Simulation summary

Calculations on the gas-phase reaction Nb(NMe2)5 → Nb(NMe2)4 + NMe2 with PBE0-D3(BJ) (remark: not checked against measurements) yield a bond dissociation enthalpy at 298 K of 199.1 kJ/mol and a reaction entropy at 298 K and 1 bar of 216 J/(mol K). With optB88-vdW//rev-vdW-DF2, we obtain for the CO₂ adsorbate on an ε-TaN(101̄1) slab with N termination (remark: the same calculation in rev-vdW-DF2 missed its lab check) an adsorption energy (negative if bound) of -2.61 eV and a formation energy (against H2O(g), CH4(g) and H2(g)) of -0.73 eV. With r2SCAN+rVV10, we obtain for the reaction Hf(Me2amd)3* + F* → Hf vacancy + HfF(Me2amd)3(g) (Me2amd = N,N'-dimethylacetamidinate) at a top Hf atom (originally bonded to already come out onto the surface, 6.3 Å from its site, and has 6 F) on F-terminated m-HfO₂(1̄11) (18.3 F nm⁻²) (1.31 nm² cell of a rebuilt version of the surface) (remark: not checked against measurements; the surface has many rebuilt forms, and lower ones may exist; the surface is metastable, as it has a lower form) a desorption energy of the etch product of 4.35 eV. Calculations on the dissociation of adsorbed CH₂CHCCH into adsorbed CH₂CHCC and H on Mo(321) with RPBE//rev-vdW-DF2 yield an activation barrier from the adsorbed reactant of 0.95 eV and an energy of the transition state relative to the gas-phase reactant of -2.73 eV. Calculations on the reaction [CH3O]* + Mo(PhEt)2 → [CH3O]Mo(PhEt)* + PhEt (Mo(PhEt)2 = bis(ethylbenzene)molybdenum) at a full inhibitor layer of trimethoxy(propyl)silane (bound by Si(nPr)(OMe)3 → SiC5H13O2* + CH3O*; 1.7 per nm²), less one molecule per cell, on clean TiN(100) (10 Pa gas pressure, 1.78 nm² cell) with transition-state theory on rev-vdW-DF2//r2SCAN+rVV10 (remark: not checked against measurements; from a constrained structure, not a true saddle; its electronic state is in doubt; with estimated vibrations) yield a log10 of the net rate per site in s⁻¹, ignoring competing reactions (150 °C) of -22.1, a log10 of the net rate per site in s⁻¹, ignoring competing reactions (250 °C) of -18.2 and a log10 of the net rate per site in s⁻¹, ignoring competing reactions (350 °C) of -15.6. With r2SCAN+rVV10, we obtain for Sc-substituted wurtzite GaN (8.33% cation-site substitution) (fully relaxed, single Ga₄₄Sc₄N₄₈ SQS) a volume per cation site of 23.08 Å³, a c/a ratio of 1.619 and a mean internal parameter u of 0.3784. With PBE0-D3(BJ), we obtain for gaseous Fe(dmp)3 (dmp: 3-dimethylaminopropyl) (remark: a ground state's spin is unsure) an energy of the sextet relative to the quartet of 36.4 kJ/mol and an energy of the doublet relative to the quartet of 75.4 kJ/mol. Calculations on the gas-phase reaction SiH3(NHtBu) → SiH3 + NHtBu with r2SCAN-D4//PBE0-D3(BJ) (remark: not checked against measurements) yield a bond dissociation enthalpy at 298 K of 370.1 kJ/mol.